First-principles data

At the r2SCAN+rVV10 level, the band of the antisymmetric N-C stretch of CH3 bonded to N (3 modes per cell) at the reacting site after the step O-H* + Hf(NMe2)4 → O-Hf(NMe2)3* + HNMe2 on AlN(10-10) with OH and H coadsorbed one per site on all first-layer Al and N atoms respectively (A_cell = 0.9 nm²) (remark: noisy force constants; the product may have lower forms) shows a Cartesian force constant between the bond's two atoms (along the bond) of 20.4 eV/Å².